| Compound | Space group | System | Theory | Remark | Result |
|---|---|---|---|---|---|
| PbCdSn2Se4 | C2/m | - | LDA | - | formation energy -0.42 eV/atom |
| WPtCd | P4/nmm | - | HSE06 | - | V/N 16.8 A^3/atom |
| CsPbBiBr6 | P312 | at the lattice parameters of CsPbBiCl6 | r2SCAN | without LO-TO splitting | highest phonon wavenumber at q = 0 (without LO–TO splitting) 160 cm^-1 |
| CdZn2Ga | P4/mmm | - | HSE06 | - | calculated band gap 0.00 eV |